{"formula": "Tl2CdGeTe4", "sg": "I-42m", "xc": "r²SCAN", "formation energy [eV per atom]": -0.34}
{"formula": "Cu2SiSe3", "sg": "Cc", "case": "(110) surface", "xc": "r2SCAN+rVV10", "E_surf [J/m2]": 0.52}
{"formula": "CuAl2-type Ta2Ni", "sg": "I4/mcm", "case": "(110) surface, no spin", "xc": "r²SCAN", "E_surf [J/m2]": 2.96}
{"formula": "tetragonal Sc4CoNi2", "sg": "No. 139", "xc": "r²SCAN", "net magnetization [μB per atom]": 0.24}
{"formula": "tetragonal Sr2FeAlO6", "sg": "No. 123", "xc": "r2SCAN, with independent particles", "k_film(248 nm)": 0.42, "film n at 248 nm": 1.59}
{"formula": "orthorhombic Y4ZnGa3", "sg": "No. 44", "xc": "Meep, on r2SCAN", "extinction ratio of the wire-grid polariser at a wavelength of 365 nm [dB]": 18.1, "365 nm transmittance as a wire-grid polarizer [%]": 66}
{"formula": "monoclinic GaAl2N3", "sg": "No. 8", "xc": "HSE", "assured hole DOS mass m_dh calculated with the HSE06 hybrid functional [m_0]": 2.63}
{"formula": "Tb6ScS8", "sg": "Fm-3m", "xc": "r²SCAN", "volume per atom [Å3/atom]": 22.2}
{"formula": "VMoO5", "sg": "P4/n", "xc": "r2SCAN+U+rVV10", "mass per unit volume [g/cc]": 4.25, "energy above the convex hull of competing phases [meV per atom]": 21}
{"formula": "CdBeSe2", "sg": "Pna21", "xc": "r2SCAN+rVV10", "mass per unit volume [g/cc]": 5.28, "energy above the convex hull of competing phases [meV per atom]": 20, "cohesive energy (E_coh) [eV per atom]": 3.47}
{"formula": "cubic nickel(II) oxide", "sg": "No. 225", "case": "start: r²SCAN", "xc": "DFT (r2SCAN)", "band gap of the r2SCAN starting point for G0W0 [eV]": 2.32}
{"formula": "Ca3SbCl3", "sg": "Pm-3m", "xc": "r2SCAN, harmonic", "lowest zone-centre optical mode frequency calculated with r2SCAN (negative if imaginary) [cm⁻¹]": 63, "frequency of the top phonon branch at Γ at the r2SCAN level, ignoring LO-TO splitting [cm⁻¹]": 260, "lowest phonon frequency at cell-doubling wave vectors from r2SCAN (negative values denote imaginary modes) [cm⁻¹]": 29, "max. imag. phonon freq. (r2SCAN, listed as negative, 0 if none) [cm⁻¹]": 0, "r²SCAN maximum phonon frequency ω_max [cm⁻¹]": 304, "⟨ω_ph⟩ (r2SCAN) [cm⁻¹]": 127}